Calculated properties

| crystal | symmetry | case | theory | result |
|---|---|---|---|---|
| AlRh<sub>2</sub> | No. 62 | - | r²SCAN | G-modulus 98 GPa; modulus of elasticity 257 GPa |
| Mg<sub>2</sub>AsN<sub>3</sub> | No. 36 | - | the study of doping limits (r2SCAN+rVV10, against HSE06's band edges) | n-type pinning energy below the CBM 0.53 eV; p-type pinning energy relative to the VBM 0.62 eV |
| IrY<sub>3</sub>O | No. 63 | (132) facet | r²SCAN | surface formation energy 1.07 J/m^2 |
| AlW | No. 129 | - | RPA on RPBE's orbitals, for r2SCAN's lowest face | RPA surface energy 1.41 J/m^2 |